According to DFT-PBEsol, the (0001) surface of hexagonal Na3Bi (P63/mmc) (9.6 Å film) has a surface energy γ of 0.27 J/m^2.
At the PET-MAD-S 1.6 (machine-learned potential) level, the (110) face of B2 MgAu (14.0-Å-thick slab) shows a surface energy γ of 0.99 J/m^2.
According to DFT-PBE, the (001) surface of rock-salt LaSb (Fm-3m) (9.7 Å film) has a surface energy γ of 0.50 J/m^2.
At the DFT-PBEsol level, the (112̄0) face of ordered FeSe₀.₅Te₀.₅ (P6̄m2) (5.8-Å-thick slab) shows a surface energy γ of 0.85 J/m^2.
According to DFT (LDA), the (100) face of B19 WIr (Pmma) (6.7-Å-thick slab) (remark: doubtful: it includes the strain energy of another functional's geometry) has a surface energy γ of 3.57 J/m^2.
According to PET-OMAD-S (machine-learned potential), the (010) surface of WMo (Cmmm) (11.1 Å film) has a surface energy γ of 3.25 J/m^2.
At the PET-OMat-S (machine-learned potential) level, the (112̄0) face of Ge₇C (P3m1) (7.6-Å-thick slab) shows a surface energy γ of 0.50 J/m^2.
At the DFT-r2SCAN level, the (101̄0) face of MgYTl (P6̄2m) (19.6-Å-thick slab) (remark: doubtful: it includes the strain energy of another functional's geometry) shows a surface energy γ of 1.27 J/m^2.
According to MACE-MPA-0 (machine-learned potential), the (010) face of TiNbO₄ (Cmmm) (6.7-Å-thick slab) has a surface energy γ of 0.43 J/m^2.
At the DFT-PBE level, the (101̄0) face of CoFe (R3̄m) (4.3-Å-thick slab) (remark: doubtful: it includes the strain energy of another functional's geometry) shows a surface energy γ of 2.73 J/m^2.
At the DFT-PBEsol level, the (010) face of ordered NiGe₀.₅Si₀.₅ (P2₁/m) (10.1-Å-thick slab) shows a surface energy γ of 1.89 J/m^2.
According to PBEsol+D3, the (100) surface of Ga3P2As (Imm2) (3.9 Å film) (remark: doubtful: it includes the strain energy of another functional's geometry) has a surface energy γ of 0.85 J/m^2.